Simulation summary

BF3 adsorbed on α-quartz SiO2(0001) with 9.7 geminal silanols per nm², coverage 0.70 per nm², intact by r2SCAN+rVV10 (remark: this method missed its lab check) => adsorption energy (negative if bound) -0.66 eV
YAG (Y3Al5O12) [Ia-3d], Sb on Y's site by r2SCAN with HSE06 band edges (remark: a charge may not be stable) => zero phonon line (electron capture at charge +1) 3.82 eV, relaxation energy (electron capture at charge +1) 1.10 eV, mean phonon energy (electron capture at charge +1) 72 meV, lower bound on the Huang Rhys factor (electron capture at charge +1) 15.2, classical barrier to nonradiative capture (electron capture at charge +1) 1.70 eV, emission width at 300 K (electron capture at charge +1) 0.70 eV
SiF4(a) → SiF3(a) + F(a) on the Mo(111) facet by harmonic transition-state theory on rev-vdW-DF2 (remark: this method missed its lab check on barriers; DFT didn't follow the whole path) => log10 of the forward rate constant in s⁻¹ (200 °C) 11.5, log10 of the forward rate constant in s⁻¹ (300 °C) 11.6, log10 of the forward rate constant in s⁻¹ (400 °C) 11.7, log10 of the backward rate constant in s⁻¹ (300 °C, per site at unit coverages) -1.7, log10 of the reaction probability per collision from the gas (300 °C) -0.8
BH2F(a) → BH2(a) + F(a) on the Ru(0001) facet by rev-vdW-DF2 (remark: this method missed its lab check) => energy of the transition state relative to the gas-phase reactant -0.84 eV